compound & space group & system & observed & functional & remark & result \\
\hline
SrAuAs & P63/mmc & +1.5% biaxial strain in the (10-10) plane & - & PBE & - & volume 26 Å³ per atom \\
HfSSe & P3m1 & +0.5% biaxial strain in the (0001) plane & - & PBE+D3(BJ) & without LO-TO splitting & highest optical phonon frequency at Γ 301 cm-1 \\
Cd3Pb2SiCl18 & - & 2D slab, on the lattice of Zn3Pb2SiCl18 & - & HSE06@PBE & - & ionisation energy 8.6 eV \\
FeGeSi & Ima2 & spins alternating (100) planes & - & PBE & - & largest atomic spin magnetic moment 0.003 μB \\
Fe6GaSn & P-6m2 & at 7.5 GPa & - & PBE & - & total magnetic moment per atom 1.6 μ_B/atom \\
Ba2ZrTiO6 & P4/mmm & +4.5% uniaxial strain along [001] & - & LDA & - & length of lattice vector a 4.018 angstrom; c 8.429 angstrom; ρ_calc 6.221 g/cm3; avg. NN distance r_NN 2.135 angstrom; minimum first-shell coordination distance d_min of Ti 1.827 angstrom; maximum first-shell bond length around titanium 2.173 angstrom \\
ordered Sc0.5In0.5N & R-3m & - & - & PBE & - & volume 12 Å³ per atom \\
ordered K0.5Na0.5Cl & P-3m1 & +1.5% biaxial strain in the (0001) plane, other dimensions held & - & PBEsol & - & CBM effective mass 0.43 m_e \\
LiAgCl2 & R-3m & - & - & PBE+D3(BJ) & without LO-TO splitting & highest optical phonon frequency at Γ 295 cm-1 \\
tetragonal BaNi2As2 & I4/mmm & +3% uniaxial strain along [001] & - & PBE & - & electronic density of states near the Fermi level (within about 0.2 eV) 0.795 states/eV per atom \\
ordered Si0.5Ge0.5 & R-3m & +1% uniaxial strain along [11-20] & - & GFN1-xTB (tight binding) & - & volume 23 Å³ per atom \\
CuSnO2 & P4mm & - & - & vdW-DF-cx & doubtful: it relaxed to a cell whose proportions differ from the given one's by over 8% & electronic density of states near the Fermi level (within about 0.2 eV) 0.484 states/eV per atom; ⟨v_F⟩ 3.267 10⁵ m/s \\
ordered Ge1.5Si1.5N4 & Pm & +1.5% uniaxial strain along [100] & - & PBE & - & CBM effective mass 0.37 m_e \\
ordered GeS0.5Se0.5 & R-3m & - & - & PBE & - & length of lattice vector a 3.920 angstrom; c 19.18 angstrom; ρ_calc 5.002 g/cm3; avg. NN distance r_NN 2.752 angstrom \\
LaLuO3 & P3m1 & - & - & PBEsol & - & hole conductivity effective mass (directional harmonic mean) 1.139 m_e \\
NaCl-type MgTe & - & - & MgTe (zincblende, F-43m): band gap 3.4 eV (direct, low temperature) & HSE06@PBE & - & theoretical VBM–CBM gap 1.1 eV \\
SnF2Br2 & Cmmm & -1.2% biaxial strain in the (010) plane & - & r2SCAN+D3(BJ) & doubtful & hole conductivity effective mass (directional harmonic mean) 2.979 m_e \\
gamma-Ge3N4 & Fd-3m & - & shear modulus 141 GPa (γ, spinel, nanoindentation) & SevenNet-l3i5 (machine-learned potential) & - & polycrystalline shear modulus in the Voigt-Reuss-Hill approximation 136.9 GPa; aggregate Young's modulus Y (VRH) 339.4 GPa; relative energy vs. the P63/m polymorph 114.2 meV/atom \\
CsCoNO4 & Pna21 & - & - & PBE+U & - & length of lattice vector a 9.372 angstrom; unit cell dimension b 8.638 angstrom; c 5.117 angstrom \\
NbTaCSi & R3m & at 10 GPa & - & LAK & - & theoretical VBM–CBM gap 0.0 eV \\
Ti8CN3 & P2/m & +4.5% uniaxial strain along [010] & - & PBE & - & electronic density of states near the Fermi level (within about 0.4 eV) 0.598 states/eV per atom \\
Mo2Rh3 & P-3m1 & at 20 GPa & - & PBEsol & - & ΔV/V_0 -6.077 % \\
ordered Ga0.75Al0.25N & Cm & - & Ga0.75Al0.25N (alloy): optical gap 4.2 eV (film, nanostructure, 10 K, approximate absorption edge, waveguide layer in GaN quantum dot heterostructure, photoluminescence excitation) & LDA & - & theoretical VBM–CBM gap 2.6 eV \\
ordered Sn0.5Si0.5O2 & Cmmm & -1% biaxial strain in the (010) plane & - & GLLB-SC & - & theoretical VBM–CBM gap 4.8 eV \\